DFT results

## Ir4Ni5 in I4/mmm, (100) surface, 7.8 Å film
DFT-PBEsol results
workfunction: 4.8 eV

## Pd₄Ni₂Ge₂Si(010) surface in No. 38, 16.3 Å film
HISS results
workfunction: 4.7 eV

## Ga4P3Sb in I-42m, (100) surface, 5.6 Å film
optPBE-vdW results
remark: doubtful: the cells may differ in a second way, such as a distortion that only some of them made, so their differences needn't come from the stated change
workfunction: 5.1 eV

## Ag₇In₆(101̄1) surface in No. 166, 4.8 Å film
DFT-HSE06 results
workfunction: 4.1 eV